Within r2SCAN+rVV10, Pt<sub>3</sub>BrCl<sub>5</sub> (P2<sub>1</sub>) is found to have a volume of 23 Å³ per atom.
Within r2SCAN+rVV10, ZrICl (C2/m) is found to have a volume of 27 Å³ per atom.
V<sub>7</sub>O<sub>15</sub> (P-1) was studied in r2SCAN+U (remark: the magnetic order is undecided), where its net moment equals 0.1 μB per atom.
Within r2SCAN+U, Sr<sub>2</sub>CoPoO<sub>6</sub> (P2<sub>1</sub>/c) is found to have a largest atomic moment of 2.56 μB, a magnetisation of 0.00 T and a lead of parallel spins over the best other order of -25 meV per magnetic atom.
ZrNbC<sub>2</sub> (R-3m) was studied in DFT (PBE), where its density equals 7.15 g/cm³, its energy above competing phases equals -10 meV/atom, its cohesive energy equals 7.95 eV/atom and its states at Fermi level equals 0.32 per eV per atom.
BaZr(BO<sub>3</sub>)<sub>2</sub> (R-3) was studied in r2SCANh, where its calculated least direct gap equals 5.84 eV and its density equals 4.39 g/cm³.
TiNbMn<sub>2</sub>Ga (I4mm) was studied in DFT (r2SCAN) (remark: the magnetic order is undecided), where its net moment equals 0.5 μB per atom.
Within r2SCAN+rVV10, CrS (I4/mmm) is found to have a largest atomic moment of 2.88 μB, a magnetisation of 0.00 T, a size of the spin polarisation at Fermi level of 0.0 % and a lead of parallel spins over the best other order of -549.4 meV per magnetic atom. When CrS (C2/c) is measured, the ordered moment is 3.4 μB (for Cr, 77 K).
GeSbH<sub>4</sub>Cl<sub>3</sub> (P1) was studied in r2SCAN+D4, where its calculated least direct gap equals 2.83 eV.
LiTlAlF<sub>5</sub> (Pc) was studied in DFT (r2SCAN), where its density equals 5.18 g/cm³, its energy above competing phases equals 49 meV/atom and its cohesive energy equals 4.65 eV/atom.
Within DFT (r2SCAN), KGeIO<sub>6</sub> (P312) is found to have a mass that the first step gives off as O2 of 4.8 %.
CoCrO3 (R3c) was studied in r2SCAN+rVV10, where its largest atomic moment equals 2.34 μB, its magnetisation equals 0.78 T and its lead of parallel spins over the best other order equals 17 meV per magnetic atom.
NaTlPbO<sub>2</sub> (C2/m) was studied in r2SCAN+rVV10, where its energy of formation equals -1.2 eV per atom.
Within hybrid DFT (HSE06), InOCl (Pmmn) is found to have a calculated least direct gap of 4.27 eV.
Within r2SCAN+rVV10, Li15Gd2Cu3 (P4/mmm) (remark: the magnetic order is undecided) is found to have a net moment of 0.7 μB per atom.
Within DFT (PBE), K2SiH7 (R-3m) is found to have a net moment of 0.0 μB per atom.